Formula & Symmetry & Case & Method & Result \\
\hline
LiZrCoSi & P4/nmm, #129 & - & PBEsol & net magnetization 0.13 μB/atom \\
scandium pyrogermanate & C2/m, #12 & at 9 GPa & GLLB-SC & effective mass of electrons 0.57 m_0 \\